Calculated properties

formula, symmetry, theory, result
Os4 Zr11, Fm-3m, r²SCAN, net spin moment with SOC 0.12 μB per formula unit
Al1 Cr1 Fe1 Hf1, F-43m, r²SCAN, cohesive energy with SOC 4.65 eV/atom